Calculations on an O atom (neighbours Ga at 1.82 Å (which has 4 O), Ga at 2.07 Å (6 O), In at 2.12 Å (6 O)) in amorphous oxide of In and Ga in the atomic ratio 1:2 (defect-free quenched configuration #2, spectral broadening 1 eV, measured ZnO peak used as the energy calibration standard) with r2SCAN with half a core hole (remark: such values missed their lab check; a learned potential made the glass) yield an O K-edge absorption onset at a cross section of 0.25 Mb of 531.93 eV, a center of gravity of the O K-edge absorption from 528 to 548 eV of 538.85 eV, an O K-edge XAS peak position (1st of 3 peaks) of 533.5 eV, an absorption peak position E_peak at the O K edge (peak 2 of 3) of 535.7 eV and an energy position of peak 3 of 3 in the O K-edge absorption spectrum of 540.4 eV.
With binary-encounter-Bethe (BEB) theory on G0W0 levels//ωB97X-D3(BJ), we obtain for gaseous SbCl3(NMe3) (name: trichloro(trimethylamine)antimony) (remark: not checked against measurements) an electron energy at which the ionization cross section peaks of 68 eV.
With LAK on r2SCAN geometries, we obtain for an O atom (bonded to 2 In and 1 Zn; 2.92 Å from the defect) at an O vacancy (charge +2; the missing O was bonded to 4 In; nearest metals In at 2.2 Å, In at 2.4 Å, In at 2.5 Å, In at 2.8 Å and Zn at 3.3 Å) in amorphous In-Ga-Zn oxide (In:Ga:Zn = 3:1:1) (remark: such values missed their lab check; a learned potential made the glass; includes a lasting rearrangement of the glass) a NQCC C_Q for ¹⁷O of 4.95 MHz.
Calculations on the reaction Al-O-H* + SiMe3(NMe2) → Al-O-SiMe3* + HNMe2 (next cycle's ligand exchange; following O-H* + AlMe3 → O-AlMe2* + CH4 and then O-AlMe2* + H2O → O-AlMe(OH)* + CH4 and then O-AlMe(OH)* + H2O → O-Al(OH)2* + CH4; the grafted Al is bonded to one O and one OH of the surface) on α-cristobalite SiO2(101) with 4.9 single silanols per nm² (1.63 nm² cell) with HSE06-D3(BJ)//r2SCAN+rVV10 (remark: not checked against measurements; the starting surface has a lower form) yield a ΔE_rxn (separated reactants → separated products) of -0.90 eV, a net energy change from isolated reactants to isolated products at the most favorable site examined of -1.02 eV, a reaction energy from isolated reactants to adsorbed products (before desorption) of -1.11 eV and an energy change on desorption of the product molecule (adsorbed → gas) of 0.21 eV.
With DD-PBE0 on HSE06 geometries, we obtain for O on P's site next to a vacancy of Ga in zinc-blende GaP [F-43m] (charge -1, spin 1/2, about C1 symmetry, nucleus: P with 3 Ga at 2.32 to 2.36 Å, 3.44 Å from the atom with the most spin) (remark: the isotropic part lacks core polarization) an isotropic ³¹P hyperfine coupling constant of 406 MHz and a dipolar ³¹P hyperfine coupling T (A∥ = A_iso + 2T) of 88.0 MHz.
Calculations on I bound to the Co vacancy in cubic cobalt monosilicide [P2₁3, #198] (I with 6 Co and 7 Si neighbors, one Si leaving its site to form the antisite Si_Co) with PBEsol on rescaled r2SCAN geometries (remark: not checked against measurements; the small cell strains the interstitial, raising its energy) yield an interstitial I–vacancy binding energy without zero-point correction (positive = attractive) of 3.72 eV and an E_b(I–vacancy) for interstitial I (positive = bound, incl. r²SCAN ZPE) of 3.71 eV.
With r²SCAN, we obtain for an O atom (neighbours Zn at 1.96 Å (which has 4 O), Zn at 2.00 Å (4 O), In at 2.13 Å (5 O), In at 2.19 Å (5 O)) in In-Ga-Zn oxide (amorphous, 1:1:4 metal atomic ratio) (defect-free, melt-quenched sample 5) (remark: not checked against measurements; a learned potential made the glass) a ΔE_B(O 1s, initial state) with respect to the pristine-film O average of -0.14 eV.
With r2SCAN+rVV10 on rev-vdW-DF2 geometries, we obtain for an ordered monolayer of the phosphonic acid C11H26NO3P (R-PO(OH)2 → RPO3H* + H*, R = 11-aminoundecyl, H* on a surface anion) on alpha-phase Al₂O₃ with a clean exposed (0001) plane (areal density 3.41 nm⁻², 2-molecule supercell) (remark: not checked against measurements; protons moved, so the layer isn't quite the equation's product; includes a rearrangement of the surface) a ΔE_rxn per molecule (vs uncoated surface + gas, negative if favourable) of -4.65 eV.
With r2SCAN+rVV10//rev-vdW-DF2, we obtain for CCHCHCC adsorbed on Si/Ti-terminated Ti5Si3(0001) (remark: the same calculation in rev-vdW-DF2 missed its lab check; run without spin, with rev-vdW-DF2's change with spin added) a reaction energy of formation from gaseous CH₄ and gaseous H₂ of 5.90 eV.
Calculations on vacancy-mediated migration of tin in orthorhombic titanium disilicide [Cmcm, #63] (substituting for Si, with an Si vacancy partner, cell setting a < c < b) with optB86b-vdW on r2SCAN geometries (remark: not checked against measurements; activation energies built on it missed their lab check) yield a diffusion barrier along [100] of 0.79 eV, an in-plane (010) migration barrier, upper bound of 0.80 eV, an upper bound on the migration barrier for three-dimensional diffusion of 2.31 eV and a highest transition-state energy among the impurity hops, referenced to the ground-state impurity–vacancy complex of 0.32 eV.
With r2SCAN + Kubo-Greenwood on PBEsol geometries, we obtain for Sn randomly substituted for Mo in cubic molybdenum [Im-3m, #229] (N_defects/N_sites = 12.0/100, static ions, directional average) an electrical resistivity in the T → 0 limit of 104 μΩ cm and a residual resistivity per unit defect concentration of 8.7 μΩ cm per % of sites.
Calculations on a-InGaZnO (In:Ga:Zn = 1:3:6) with one O atom replaced by Cl (in place of an O atom that was bonded to four Zn atoms at 1.93, 1.98, 2.00 and 2.11 Å) with HSE06 (relaxed in HSE06) (remark: a learned potential made the glass; not checked against measurements; one site in one model) yield a Fermi level, counted upwards from the conduction band minimum, at which the ion takes two electrons and parts into a neutral O vacancy and a distant ion (charge +1) of 0.49 eV.
With B3LYP-D4/C-PCM, we obtain for the first intermediate in the aqueous cleavage of the Ge-N bond of GeF3-NH2 (a cluster model of the oxidised surface of a nitride of Ge) by OH⁻ (3 further explicit waters, etchant at 1 mol/L, associative path; at this point: adduct) a length of the Ge–N bond to the leaving group of 1.838 Å, a Ge–O bond distance (new bond) of 1.803 Å and an entering group–reaction centre–leaving group bond angle of 124 degrees.
Calculations on Hf₀.₅Zr₀.₅O₂, polar orthorhombic phase (Pca21) (in-plane cell vectors of the polar phase's (011) plane scaled by -3% biaxial strain, own orientation of lowest energy, one special quasi-random Hf₁₆Zr₁₆O₆₄ cell) with r2SCAN+rVV10 yield a Hf effective coordination number of 6.8, an average first-shell bond length of Hf of 2.113 Å, a Zr effective coordination number of 6.8, an average first-shell bond length of Zr of 2.126 Å, an O effective coordination number of 3.4 and an average first-shell bond length of O of 2.118 Å.
With GGA-PBEsol, we obtain for Si2N2O [Cmc21] (sinoite structure, axes c < b < a, in tension along [100], other stresses relaxed) a tensile stress (true) at 15% extension of 40.5 GPa, a tensile stress (true) at 17.5% extension of 46.5 GPa, a tensile stress (true) at 20% extension of 51.8 GPa, a tensile stress (true) at 22.5% extension of 56.7 GPa, a tensile stress (true) at 25% extension of 60.9 GPa and a tensile stress (true) at 27.5% extension of 64.4 GPa.
With RPBE//rev-vdW-DF2, we obtain for cleavage of Si₃H₈* into SiH₃SiHSiH₃* + H* on a tetragonal MoSi₂(112) slab terminated by Si and pre-covered by 1.8 C₆H₆ per nm² (slab cell with a surface area of 1.65 nm²) (remark: the reactant is unbound in this method, so this means little) an activation barrier relative to the adsorbed reactant of 0.93 eV.
Calculations on the vacancy-lutetium pair (V_O–Lu_Hf) in monoclinic hafnia (lowest-energy structure taken separately for each charge) with HSE (remark: its two charges lie on unlike sites or axes; not checked against measurements) yield a transition level ε(+/0) measured from the VBM of 3.91 eV, a dε(+1/0)/dP, referenced to the VBM of -6 meV/GPa and a pressure coefficient of the depth of the (+1/0) charge transition level below the conduction band edge of 7 meV/GPa.
With r2SCAN+rVV10, we obtain for the reaction OH* + H2O2 → OOH* + H2O (surface group's replacement) on hydroxylated hexagonal La₂O₃(0001) at a coverage of 10.0 OH per nm² (in-plane supercell area 1.20 nm²) a Bader partial charge of the reacting hydrogen atom at the transition state of 0.62 e.
Calculations on HCOOH(ad) on an Ir(111) slab preloaded with 1.2 C5H4Et groups per nm² (slab cell with a surface area of 1.61 nm²) with rev-vdW-DF2 yield a shortest O-Ir distance (adsorbate O, surface Ir) of 2.23 Å, a largest O-C bond length inside the adsorbate of 1.30 Å, a C–H bond length in the adsorbate of 1.10 Å and an O–H bond length in the adsorbate of 1.03 Å.
With harmonic transition-state theory on optB88-vdW//rev-vdW-DF2, we obtain for the reaction RuO3(OH)* → RuO4* + H* on Al/Ru-terminated RuAl(110) (remark: the same calculation in rev-vdW-DF2 missed its lab check on barriers) a log₁₀ of the forward rate constant k_f (s⁻¹) at 200 °C of 5.3, a log₁₀ of the forward rate constant k_f (s⁻¹) at 300 °C of 6.6, a log₁₀ of the forward rate constant k_f (s⁻¹) at 400 °C of 7.6 and a log10 of the reverse rate coefficient in s⁻¹ per surface site at 300 °C, for unit coverages of the reacting species of 0.2.
With PBEsol on r2SCAN+rVV10 geometries, we obtain for a free-standing (110) film of 6 cation layers cut from rutile (P42/mnm) GeO2 (2×1 cell, bare, doped with 2 La for Ge and 1 O vacancy per 36 Å² cell, dopants in the middle layers) (remark: not checked against measurements) a solution energy (taking up hexagonal La2O3 and giving off rutile GeO2) of 0.514 eV per La and a magnitude of the dopant-induced change in the vacuum potential step across the slab of 1.64 eV.
Calculations on TaCl₅ on the bare platinum (111) surface (associative (non-dissociative) adsorption at 0.94 nm⁻²) with r2SCAN+rVV10 yield a net Bader charge of the adsorbate of 0.01 e and a ΔΦ of -0.01 eV.
Calculations on gaseous SnCl3(NEtMe) (name: trichloro(ethylmethylamido)tin) with binary-encounter-Bethe (BEB) theory on G0W0 levels//ωB97X-D3(BJ) (remark: not checked against measurements) yield a Maxwellian-averaged ionization rate coefficient at an electron temperature of 2 eV of 4.7e-16 m³/s, a Maxwellian-averaged ionization rate coefficient at an electron temperature of 3 eV of 4.3e-15 m³/s, a Maxwellian-averaged ionization rate coefficient at an electron temperature of 5 eV of 3.1e-14 m³/s and a Maxwellian-averaged ionization rate coefficient at an electron temperature of 10 eV of 1.7e-13 m³/s.
Calculations on an O atom (bonded to 2 In and 2 Zn; 3.59 Å from the defect) at an O vacancy (charge +2; the missing O was bonded to 2 In and 1 Zn; nearest metals In at 2.1 Å, Zn at 2.4 Å, In at 3.0 Å, Zn at 3.0 Å and In at 3.2 Å) in amorphous oxide of In and Zn in the atomic ratio 2:1 with LAK on r2SCAN geometries (remark: such values missed their lab check; a learned potential made the glass; includes a lasting rearrangement of the glass) yield a NQCC C_Q for ¹⁷O of 1.92 MHz.